DFT results

Compound & Space group & Functional & Product of resistivity and electron mean free path along the least favourable axis [×10⁻¹⁶ Ω m²] \\
\hline
TaHf₅N₆ & C2/m, monoclinic & r²SCAN & 9.47 \\